[r2SCAN+rVV10] (101̄0) surface of AlN with one NH₂ group bonded to each outermost aluminum and one hydrogen atom to each outermost nitrogen, band of the N-H stretch of NH bonded to Al and Hf (one mode per cell) at the reacting site after the step N-H* + Hf(NEtMe)4 → N-Hf(NEtMe)3* + HNEtMe, lateral cell size 0.9 nm² (remark: not checked against measurements; noisy force constants; the product may have lower forms): IR intensity per cell with the field normal to the surface = 0.6 km/mol
[transition-state theory on r2SCAN+rVV10] bare TiN(100) slab, reaction [C4H7O]* + Ru(tmm)(CO)3 → [C4H7O]Ru(tmm)(CO)2* + CO (Ru(tmm)(CO)3 = tricarbonyl(trimethylenemethane)ruthenium) at a full inhibitor layer of butanal (bound by butanal → C4H7O* + ½ H2; 5.6 per nm²), surface cell area 1.78 nm², p = 10 Pa (remark: not checked against measurements; an unconfirmed saddle; its electronic state is in doubt; with estimated vibrations): Arrhenius parameter Ea for the rate constant from the adsorbed state at 250 °C = 2.84 eV, log10 A (s⁻¹), reaction from the adsorbed state, 250 °C = 11.3, log10 of the rate constant from the adsorbed state in s⁻¹ at 250 °C = -16.1
[rev-vdW-DF2] CH₃CH₂CH adsorbate on the Al/Sc-terminated Al₃Sc(111) facet: q_ads (Bader) = -1.36 e, Δφ on adsorption at 1.16 nm² per adsorbate = -0.39 eV, top harmonic vibrational frequency of the adsorbed species = 3007 cm^-1
[r2SCAN-D4//ωB97X-D3(BJ)] gas-phase dissociation RhCp(CO)(PH3) → RhCp(PH3) + CO (remark: not checked against measurements; a ground state's spin is unsure): BDE at 0 K = 2.66 eV
[r2SCAN+rVV10] vacuum-separated HfO₂ (011) slab containing 3 cation planes and constructed from the nonpolar orthorhombic structure (space group Pbcn), indices based on a 4.9 × 5.7 × 5.2 Å unit cell, bare surfaces (remark: not checked against measurements; the film left that phase as it relaxed, and what it became depends on the search; the k-mesh can miss a band edge): ionisation potential averaged over the two faces = 7.88 eV, E_vac − E_CBM averaged over both faces = 3.44 eV, theoretical band gap Eg (counting any surface states) = 4.44 eV
[r2SCAN with spin–orbit coupling] L12 ScPd₃, r2SCAN-optimized geometry: ⟨vF⟩ = 5.62 ×10⁵ m/s
[ωB97X-D3(BJ)] gaseous SnEt2, name: diethyltin: Hirshfeld charge on Sn = 0.32 e, Hirshfeld charge per ethyl ligand = -0.16 e
[HSE06-D3(BJ)//r2SCAN+rVV10] Si(100)-(2×1), with one H on each dimer atom, reaction SiH3Me → SiH2Me* + H* (opening one of the surface's Si-Si bonds; SiH3Me = methylsilane), 1.18 nm² cell (remark: r2SCAN+rVV10 missed its lab check on barriers): energy barrier with respect to the adsorbed state = 2.23 eV, ETS relative to the separated reactants = 1.87 eV
[HISS] 4H-SiC [P63mc], interstitial Ti, net spin 1 μB at charge +3 and 2 μB at charge +2 (remark: this method missed its lab check): charge-state transition level (3+/2+) referenced to the VBM = 0.90 eV, charge-state transition level (3+/2+) under the CBM = 2.78 eV
[r2SCAN] an O vacancy near the interface of amorphous HfO2 on amorphous InGa3Zn2O8, 1.7 Å into the amorphous InGa3Zn2O8 from interface 2, at a site bonded to 2 Ga + 1 In + 1 Zn (remark: one site in one model; one charge is only metastable; the glass itself may hold the carrier; a nearby site is lower; a lower state of another sort isn't counted; includes a wider rearrangement of the stack; not converged with the cell's size; a lower structure may be missing; the same calculation in HSE06 missed its lab check): E(+2/0) − EV, with EV of amorphous InGa₃Zn₂O₈ = 1.94 eV
[rev-vdW-DF2//r2SCAN+rVV10] bare W(110), reaction SiMe(NMe2)3 → C7H20N3Si* + H* (by C-H scission; SiMe(NMe2)3 = tris(dimethylamino)(methyl)silane), 1.13 nm² cell (remark: not checked against measurements): reaction energy with the products still adsorbed and the surface annealed, referenced to the separated reactants = -2.35 eV
[r2SCAN] InGaZnO₄ (amorphous, low density, 4.75 g/cm³), Ga atom (bonded to 4 O; 3.55 Å from the defect) at an O vacancy holding one H (charge -1; as H on metal; the missing O was bonded to 2 In and 1 Ga; nearest metals Ga at 1.7 Å, In at 2.6 Å, Ga at 3.2 Å, Zn at 3.3 Å and In at 3.5 Å) (remark: not checked against measurements; a learned potential made the glass; it may ionize in a larger cell; metals trap two of the electrons, and in HSE06 such forms are almost never as stable as charge +1; without the cell's charged background, about 0.2 eV higher per unit of positive charge; with the core hole its sign may differ): Ga 1s binding energy shift without final-state effects, relative to the Ga average in the defect-free film = -0.35 eV, initial-state Ga 1s core-level binding energy shift relative to the same atom in the defect-free structure = -0.72 eV
[r2SCAN] amorphous In-Ga-Zn oxide (In:Ga:Zn = 3:1:2), In atom (bonded to 5 O; 3.13 Å from the defect) at an O vacancy (charge +2; the missing O was bonded to 1 In, 1 Ga and 2 Zn; nearest metals Zn at 2.6 Å, Zn at 2.9 Å, Ga at 3.1 Å, In at 3.1 Å and In at 3.4 Å) (remark: such values missed their lab check, which had only other elements; a learned potential made the glass; includes a lasting rearrangement of the glass): ¹¹⁵In quadrupolar coupling constant C_Q = 348 MHz, quadrupolar asymmetry parameter ηQ = 0.61
[ωB97M-V//ωB97X-D3(BJ)] gas-phase dissociative ionization e⁻ + SiH2(SMe) → SiH2⁺ + SMe + 2 e⁻ (remark: not checked against measurements): thermochemical onset at 0 K = 11.65 eV
[r2SCAN] Σ83 [112̄]/(735) STGB of an fcc gold bicrystal: r_void,max (void center to nearest nucleus) = 2.37 Å
[r2SCAN+rVV10] SiMe3(OMe) adsorbed on amorphous SiO2 with 2.1 OSiMe3 and 2.1 OH per nm², coverage 0.69 per nm², intact (remark: one small patch, and a learned potential made the glass): surface distortion energy = 0.26 eV, E_def(adsorbate) = 0.02 eV, interaction energy of adsorbate and substrate frozen in their adsorbed geometries = -1.06 eV, dispersion component of the adsorption energy from the nonlocal correlation functional = -0.36 eV
[HSE06 + Boltzmann transport with a constant mean free path] LaAuSb [P6₃/mmc, hexagonal], r2SCAN-optimized geometry (remark: the same calculation in r2SCAN missed its lab check; without dispersion, so weakly bound layers or chains may lie too far apart; its Fermi surface is small, so slight doping could change this greatly; this method found a gap on its coarse mesh, which may be false): ordinary Hall coefficient for B ∥ a and ωcτ ≪ 1 at 295 K (RH < 0 for electrons) = 306 ×10⁻¹⁰ m³/C, ordinary Hall resistivity per unit field ρH/B at 295 K for weak B along c (negative for electron-like conduction) = 204 ×10⁻¹⁰ m³/C, orientation-averaged normal Hall coefficient at 295 K (low field, negative for n-type conduction) = 272 ×10⁻¹⁰ m³/C
[r2SCAN+rVV10] Cr/1T-HfSe₂ monolayer with one upper-face Se monovacancy (one Cr atom, no substrate), relaxed adsorption geometry, approach from above, periodic sheet of 47 atoms: HOMO energy referenced to vacuum at the atom-bearing face = -4.81 eV, LUMO energy relative to the vacuum level on the atom's side = -4.71 eV
[rev-vdW-DF2] loss of one H atom from adsorbed SiH₂F₂ to the Mo(321) surface, leaving SiHF₂* and H* (remark: this method missed its lab check; it probably has a faster way to split): activation energy (Ea) relative to the adsorbed reactant state = 0.01 eV, Ea,app (from the gas-phase reactant) = -2.01 eV
[r2SCAN] amorphous In-Ga-Zn oxide (In:Ga:Zn = 1:2:1), In atom (neighbours O at 2.12, 2.15, 2.21, 2.22, 2.27 and 2.27 Å; nearest metal Ga at 2.99 Å; 4.83 Å from the defect) at an O vacancy (charge +1; the missing O was bonded to 2 Ga and 1 Zn; nearest metals Ga at 1.6 Å, Zn at 2.6 Å, Ga at 2.7 Å, Ga at 2.9 Å and Ga at 3.1 Å) (remark: a learned potential made the glass; this form is never the stable one in HSE06): s-projected atomic spin population (PAW sphere) = 0.002 electrons, atomic p spin population (PAW sphere) = 0.001 electrons, net spin of d character in the atom's projector augmented-wave sphere = 0.001 electrons
[HSE06] an As dangling bond (backed by three Ga) near the interface of HfO2 on GaAs(110), 1.1 Å into the GaAs from interface 2, the lower (110) face of GaAs against HfO2 (remark: one site in one model; shallow levels aren't counted): stable charge state at the VBM of GaAs = 0.00 e, q (EF at GaAs CBM) = -1 e
[a mean-field microkinetic model on r2SCAN+rVV10//rev-vdW-DF2 (worse than guessing on published processes)] TaSi₂ film grown by thermal ALD from sequential Ta(CH₃O)₅ and SiH₃CH₃ exposures, in that order, on Si-terminated TaSi₂(101̄2), doses: 10 Pa for 2 s then 100 Pa for 10 s, with 5 s purges (remark: this model missed its lab check; growth from the precursor alone may be false; the model has no sink for the precursor's carbon, so any that stays limits growth; saturation is unsure, as dense layers rebuild the surface; no growth of TaSi2, with solid SiC favoured; that may be false, as this functional puts deposition too far uphill; not yet steady): net Si gain per ALD cycle at a substrate temperature of 400 °C = 0.025 atoms/nm², net Ta gain per ALD cycle at a substrate temperature of 400 °C = 0.013 atoms/nm²
[B2GP-PLYP-D3(BJ)//ωB97X-D3(BJ)] gas-phase ion-pair formation e⁻ + RhCp(CO)(OH2) → RhCp(CO)⁻ + H2O⁺ + e⁻ (remark: not checked against measurements): thermochemical onset at 0 K = 11.63 eV
[RPBE + transition-state theory with r2SCAN vibrations] Ru vacancy at the Al-terminated RuAl(100) surface (CsCl structure), unreconstructed, termination with the lowest surface energy (remark: the same calculation in r2SCAN missed its lab check on pure metals' adatoms; uses lower magnetic states in which it wasn't relaxed): log10[D_defect (cm²/s)] at T = 300 °C = -22.3, lg(δD) for surface mass transport, δD in cm³/s, T = 100 °C, stoichiometric crystal = -58.1, lg(δD) for surface mass transport, δD in cm³/s, T = 300 °C, stoichiometric crystal = -40.7, lg(δD) for surface mass transport, δD in cm³/s, T = 400 °C, stoichiometric crystal = -35.8
[PBEsol] Pca2₁ ZrO₂ with 3.12% C on the cation sites, zero pressure, one Zr₃₁CO₆₄ SQS (remark: not checked against measurements): Hill-averaged bulk modulus = 199 GPa, VRH shear modulus = 96 GPa
[ωB97M-V//ωB97X-D3(BJ)] gaseous SnF4(py), name: tetrafluoro(pyridine)tin (remark: not checked against measurements): vertical ionization potential = 10.94 eV, adiabatic IP (cation fragments into a weakly bound complex) = 10.19 eV, VEA = 0.74 eV, EA (adiabatic) = 1.44 eV, vertical electron detachment energy of the anion = 2.97 eV
[a collision-limit estimate on r2SCAN-D4//PBE0-D3(BJ)] the gas-phase reaction MgCp(nPr) → MgCp + nPr (remark: not checked against measurements): maximum possible log10 k∞ at 200 °C, k∞ in s⁻¹ = -5.7, maximum possible log10 k∞ at 300 °C, k∞ in s⁻¹ = -1.5, maximum possible log10 k∞ at 400 °C, k∞ in s⁻¹ = 1.5
[r2SCAN+rVV10] polar orthorhombic (Pca21) HfO2 with Y on 12.5% of the cation sites and compensating vacancies on 3.12% of the O sites, (001) film at 0% biaxial strain, one quasi-random Hf28Y4O62 cell, single domain, axis 1 the long one and 3 along the polarization as counted from fluorite (remark: not checked against measurements): e33 = -0.79 C/m2, e31 = -0.26 C/m2, e32 = -1.06 C/m2, e15 = 0.18 C/m2, e24 = 0.63 C/m2
[PBEsol] Pca2₁ HfO₂ with 25% Zr on the cation sites, zero stress, one Hf₂₄Zr₈O₆₄ SQS supercell, coherent switching, oxygen moving across the cation planes, Pbcm pathway (remark: the same calculation in r2SCAN+rVV10 missed its lab check; real films switch at far lower fields): Ec,int from the path's maximum slope, forward direction = 17.0 MV/cm, theoretical intrinsic coercivity from the steepest slope of the polarization-reversal path, backward = 17.0 MV/cm
[HSE06] HfZrO4 [Pc], interstitial O next to interstitial O, polar orthorhombic phase, Hf and Zr in alternate (001) planes, charge +1, spin 1/2, about C1 symmetry, nucleus: O with 2 Zr at 2.07 to 2.18 Å and 1 Hf at 2.08 Å, 2.64 Å from the atom with the most spin (remark: this charge is never the stable one): principal component of A(¹⁷O) with the smallest absolute value = -1.38 MHz, principal component of A(¹⁷O) with the second-largest magnitude = -1.48 MHz, ¹⁷O A-tensor eigenvalue of largest magnitude = -12.8 MHz, core correction A1c to the ¹⁷O Fermi-contact hyperfine coupling = 2.95 MHz
[rev-vdW-DF2] SiH3(NMe2) adsorbed on Ir(111), with a quarter layer of O in fcc hollows (2×2), coverage 0.98 per nm², reacted: split into SiC2H7N (on Ir and O), H (on Ir) and OH (with O from the surface, unbound), 2 Si-H bonds opened (remark: not checked against measurements; other products may be lower): adsorption energy with surface reaction, referenced to the gas-phase molecule (exothermic negative) = -4.12 eV
[r2SCAN] non-crystalline In–Ga–Zn oxide with [In]:[Ga]:[Zn] = 2:1:1, O atom (bonded to 1 In, 1 Ga and 1 Zn; to 2 Ga and 1 Zn without the defect; 1.77 Å from the defect) at an O vacancy (charge +2; the missing O was bonded to 2 In and 2 Ga; nearest metals In at 2.2 Å, In at 2.5 Å, Ga at 2.5 Å, Ga at 2.6 Å and In at 3.0 Å) (remark: not checked against measurements; a learned potential made the glass; includes a lasting rearrangement of the glass; without the cell's charged background, about 0.2 eV higher per unit of positive charge; with the core hole its sign may differ): O 1s binding energy shift without final-state effects, relative to the O average in the defect-free film = -0.19 eV, initial-state O 1s core-level binding energy shift relative to the same atom in the defect-free structure = 0.15 eV